First-principles data

DD-r2SCANH run on CdSnO2 (space group P21/m, monoclinic) finished: calculated largest gap near EF = 1.980 eV, calculated E_gap (HOMO-LUMO) = 1.980 eV
DFT-r2SCAN run on TiSiSb (space group P4/nmm, tetragonal), (1 0 0) slab, 7.2 Å thick film finished: avg. NN distance rNN = 2.622 Å, vertical distance between the film's topmost and bottommost nuclei = 5.701 Å, shortest interatomic distance = 2.454 Å